{"formula": "Ba3SiSe3SO", "sg": "Cm", "xc": "r2SCAN+D3(BJ)-ATM", "atomic volume [Å3/atom]": 30}
{"formula": "Ru3CdSiGe", "sg": "I4/mmm", "xc": "GGA-PBEsol", "atomic volume [Å3/atom]": 14}
{"formula": "KGaGe", "sg": "P6_3/mmc", "xc": "r²SCAN", "formation energy per atom [eV atom⁻¹]": -0.3}
{"formula": "La2YFe2RuSi6", "sg": "C2/m", "xc": "GGA-PBEsol", "bulk elastic modulus [GPa]": 130}
{"formula": "ordered Ba0.5Sr0.5F", "sg": "R-3m", "case": "+3% biaxial strain in the (0001) plane, other dimensions held", "xc": "GGA-PBEsol", "remark": "without LO-TO splitting", "ω_max(Γ) [cm-1]": 269}
{"formula": "HfZrTiS6", "sg": "Cm", "case": "-1.2% uniaxial strain along [010]", "xc": "r2SCAN+D3(BJ)", "a-axis length [Å]": 13.22, "length of lattice vector b [Å]": 3.534, "lattice constant c [Å]": 8.495, "mass density [g/cm^3]": 4.421, "mean nearest-neighbor separation [Å]": 2.479, "shortest bond length from Zr to its first coordination sphere [Å]": 2.537}
{"formula": "ordered Si0.5Sn0.5", "sg": "Fmmm", "xc": "HSE", "calculated energy band gap [eV]": 0.0}
{"formula": "BaAl4GeSi2", "sg": "P4/mmm", "xc": "r²SCAN", "formation energy per atom [eV atom⁻¹]": -0.1}
{"formula": "LiSb3O4Cl2", "sg": "Amm2", "case": "+3% biaxial strain in the (100) plane", "xc": "r2SCAN+rVV10", "E_strained − E_unstrained [meV atom⁻¹]": 12.86, "mean biaxial stress (tension positive) [GPa]": 3.928}
{"formula": "Cs2Al2N2S", "sg": "C2/m", "xc": "HSE", "calculated energy band gap [eV]": 2.5}
{"formula": "AgHg2I5", "sg": "P1", "xc": "GGA-PBEsol", "elastic-constant Debye temperature TD [K]": 75.80}
{"formula": "ordered Ta0.2Nb0.8N", "sg": "Amm2", "xc": "HSE", "atomic volume [Å3/atom]": 11}
{"formula": "Cu8Se3O", "sg": "F-43m", "xc": "LDA", "remark": "doubtful: the cell and its end members may not have kept one structure", "formation energy referenced to the Pn-3m phases of Cu2O and Cu2Se [meV atom⁻¹]": 94.96}
{"formula": "ScInS2", "sg": "P63/mmc", "case": "-4.5% biaxial strain in the (0001) plane", "xc": "r²SCAN", "E_strained − E_unstrained [meV atom⁻¹]": 34.92, "mean biaxial stress (tension positive) [GPa]": -5.939}
{"formula": "ScInZn2Rh2O8", "sg": "C2/m", "xc": "MACE-MPA-0 (machine-learned potential)", "bulk elastic modulus [GPa]": 150}
{"formula": "BeZnTe2", "sg": "I-42d", "xc": "r²SCAN", "lowest zone-centre optic mode frequency (negative when imaginary) [cm-1]": 70.91, "κl,avg (300 K) [W/mK]": 15.71, "phonon thermal conductivity perpendicular to the c-axis at 300 K [W/mK]": 15.80, "c-axis lattice thermal conductivity at 300 K [W/mK]": 15.51, "orientation-averaged phonon thermal conductivity at 300 K for isotopically pure material [W/mK]": 16.72}